Q: What does r²SCAN shifted to the HSE06 gap give for BiMgF6 in P-31c?
A: The ordinary refractive index at 589 nm is 1.36 and the RI at 589 nm (along c) is 0.91.

Q: What does r²SCAN shifted to the HSE06 gap give for K3Na2LiTeO6 in Cc?
A: The n(589 nm) at 41° from the a axis is 1.68, the refractive index at 45° from [001] at a wavelength of 589 nm is 1.70 and the refractive index for 589 nm light polarised parallel to the b-axis is 1.71.